- Ti3V3Al2C4 in P-3m1: HSE06 formation energy -0.79 eV per atom
- TaV$_{2}$SiC$_{4}$ in P3m1: rSCAN (remark: doubtful: it includes the strain energy of another functional's geometry) formation energy -0.04 eV per atom
- TaCu2 in I4/mmm: HSE06 (remark: doubtful: it includes the strain energy of another functional's geometry) formation energy 0.17 eV per atom
- CdHgSe$_{2}$ (cadmium mercury selenide) in P4/mmm: PBEsol+D3(BJ) formation energy -0.28 eV per atom
- YAt$_{3}$ in Cmcm: r2SCAN+D3(BJ) formation energy -1.62 eV per atom
- HfPt$_{2}$ intermetallic in Cmcm: MS-B86bl formation energy -1.07 eV per atom
- AgAu$_{2}$TeSe$_{3}$Br in Cm: PBEsol formation energy 0.00 eV per atom
- Na2H6PtO6 in P-3: optB86b-vdW (remark: doubtful: it includes the strain energy of another functional's geometry) formation energy -1.19 eV per atom
- Pt$_{2}$CuIn intermetallic in Pmmm: LAK formation energy -0.42 eV per atom
- CaMoO$_{4}$ (calcium molybdenum oxide) in I4$_{1}$/amd: r2SCAN formation energy -2.75 eV per atom; vs experiment: CaMoO4 (I41/a): formation enthalpy -1541.4 kJ/mol (single crystal, 298 K)
- BaPtO3 in C2/m, monoclinic: r2SCAN formation energy -1.71 eV per atom
- defect chalcopyrite CdAl$_{2}$S$_{4}$: HSE06 (remark: doubtful: it includes the strain energy of another functional's geometry) formation energy -1.12 eV per atom
- Pd3Mg2In in P-3m1: r2SCAN formation energy -0.71 eV per atom
- TiRhPtAu in Pmmm: r2SCAN formation energy -0.66 eV per atom
- Ga$_{2}$Al$_{2}$N$_{3}$Sb in Cmm2: r2SCAN formation energy -0.34 eV per atom
- PtV$_{2}$S$_{4}$Se$_{2}$ in C2/m: r2SCAN+D3(BJ) formation energy -0.77 eV per atom
- K$_{2}$PdO$_{2}$ (potassium palladium oxide) in Cmc2$_{1}$: r2SCAN+D3(BJ)-ATM formation energy -1.22 eV per atom
- Al$_{2}$CO in R$\bar{3}$m: PBEsol formation energy -1.32 eV per atom
- In$_{2}$LuAlS$_{6}$ (indium lutetium aluminum sulfide) in R3: r2SCAN+SOC formation energy -1.25 eV per atom
- Ru3Si2 in P-3m1: LDA formation energy -0.33 eV per atom
- ReSi (rhenium silicide) in P2$_{1}$3: PBEsol formation energy -0.36 eV per atom; vs experiment: formation enthalpy -42.6 kJ/mol (298 K)
- TiVB$_{4}$ (titanium vanadium boride) in P6/mmm: HSE06 (remark: doubtful: it includes the strain energy of another functional's geometry) formation energy -0.97 eV per atom
- CaPtP (calcium platinum phosphide) in P6$_{3}$/mmc: r2SCAN formation energy -1.26 eV per atom
- In$_{6}$GaN$_{2}$As$_{5}$ in R3m: PET-OMAD-S (machine-learned potential) formation energy 0.08 eV per atom